First-principles data

According to r²SCAN+DMFT at 600 K with no U on the anions and a fixed double counting, BiTi2CsTe [I4mm] (double counting: fixed, bands: r2scan, kelvin: 600) has a magnetic-ion share of the DMFT DOS at the gap edge where that share is smaller (0 if gapless or if a wide band sets the gap) of 0.00 %.